| Formula | Space group | System | Functional | Remark | Result |
|---|---|---|---|---|---|
| HfZrCN | P3m1, trigonal | - | DFT-PBE | - | elastic constant C33 529.2 GPa; elastic constant C44 106.3 GPa |
| L10 CuNi | - | (110) face, 15.7 Å thick | DFT-r2SCAN | - | γ_surf 2.2 J m-2 |
| 3R-TaS2 | R3m | sheet, 2 layers | PBE+D3(BJ) | - | average nearest-neighbor distance ⟨dNN⟩ 2.470 Å; height difference Δz between the highest and lowest atoms 9.122 Å; mean interlayer d-spacing 5.979 Å |
| matlockite-type BaFCl | P4/nmm, tetragonal | (100) face, 8.9 Å thick | DFT-PBE | - | γ_surf 0.4 J m-2 |
| Ru | - | film, in (0001) orientation,, ~8 Å thick, outermost Ru replaced by Fe | vdW-DF | - | electronic density of states near the Fermi level (within about 0.2 eV) 1.348 states/eV per atom; spin polarization near the Fermi level -41.44 %; largest atomic spin magnetic moment 2.540 μB |
| alpha-TiNI | - | 2D form, thickness of 3 layers | r2SCAN+rVV10 | doubtful: the k-mesh, or the interpolation on it, may be too coarse | vacuum work function 5.4 eV |
| alpha-CdSO4 | Pmn21, orthorhombic | (100) face, 9.8 Å thick | DFT-PBEsol | - | average nearest-neighbor distance ⟨dNN⟩ 1.609 Å; film thickness t from the outermost nuclear positions 8.883 Å; smallest interatomic separation 1.472 Å |
| Zr4N4Cl3Br | - | neutral vacant Cl site (site 1 of 2) in a sheet, supercell size: 36 atoms, reference: pure elements | DFT-PBE | doubtful: it includes the strain energy of another functional's geometry | E_form 4.2 eV |
| TaNbN2 | Imm2 | neutral Ta vacancy, 32-atom cell | r2SCAN+rVV10 | - | electronic density of states near the Fermi level (within about 0.4 eV) 0.194 states/eV per atom |
| Bi2O2Se | I4/mmm | (101) surface, 7.4 Å film | DFT-PBEsol | - | E_vac − E_CBM 3.1 eV |
| In3Se2S | Cm, monoclinic | 2D form, thickness of 2 layers | HSE06@PBE | - | theoretical direct band gap 1.874 eV |
| HfTiSe4 | I41/amd, tetragonal | (110) face, 9.3 Å thick | DFT-PBEsol | - | average nearest-neighbor distance ⟨dNN⟩ 2.432 Å; film thickness t from the outermost nuclear positions 8.940 Å; smallest interatomic separation 2.333 Å |